DFT results

Task: estimate the HSE06 ΔSCF on r2SCAN geometries result for an O atom (neighbours Ga at 1.83 Å (which has 4 O), Zn at 2.01 Å (4 O), Zn at 2.05 Å (5 O), Zn at 2.30 Å (5 O)) in a-InGaZnO4 (cooling rate 3 K/ps) (non-defective cell, melt-quench realization 8) (remark: not checked against measurements; a learned potential made the glass).
Answer: O 1s XPS binding energy shift vs. the mean over O atoms in the defect-free film -0.29 eV